Computed values

| Formula | Symmetry | System | Functional | Remark | Axial ⁴⁷Ti hyperfine coupling b (A∥ = a + 2b) [MHz] |
|---|---|---|---|---|---|
| monoclinic HfO₂ | P2₁/c | In_Hf–Ti_Hf center, charge 0, spin 1/2, about C1 symmetry, nucleus: Ti with 7 O at 1.89 to 2.27 Å, part of the defect, 2.05 Å from the atom with the most spin | PBEsol on HSE06 geometries | transition-metal guests' couplings missed their lab check; a lower, rearranged state exists; the orbital term is left out, and may be large | -0.15 |
| HfO₄Zr | Pc | Ga_Hf–Ti_Hf center, polar orthorhombic phase, Hf and Zr in alternate (001) planes, charge 0, spin 1/2, about C1 symmetry, nucleus: Ti with 7 O at 1.85 to 2.38 Å, part of the defect, 1.85 Å from the atom with the most spin | DD-PBE0 on HSE06 geometries | transition-metal guests' couplings missed their lab check; a lower, rearranged state exists; the orbital term is left out, and may be large | 0.21 |